First-principles data

GaBP$_2$ (P-4m2, No. 115) / GW (G₀W₀@PBE) / computed min. direct gap 1.440 eV